Calculated properties

1. amorphous SiO₂ bearing 4.1 OH groups per square nanometer, C atom (in C2H7OSi; bonded to 3 H and Si; one of 2 alike) of the adsorbed product of the step O-SiMe2(NMe2)* + H2O → O-SiMe2(OH)* + HNMe2 (earlier: SiMe2(NMe2)2 binds at O-H and loses NMe2 as HNMe2), coverage 0.69 per nm²: HSE06 ΔSCF on r2SCAN+rVV10 geometries (remark: not checked against measurements; one small patch, and a learned potential made the glass; the surface is metastable, as it has a lower form; the product may have lower forms) C 1s XPS chemical shift vs. C bonded to 3 H and one Si in gas-phase BDMADMS 0.38 eV